LuAgNaF<sub>5</sub> (Pm) was studied in DFT-r2SCAN, where its magnetic moment equals 0.00 μB per atom.
Ti<sub>8</sub>HfC (Cmmm) was studied in DFT-r2SCAN, where its magnetic moment equals 0.00 μB per atom.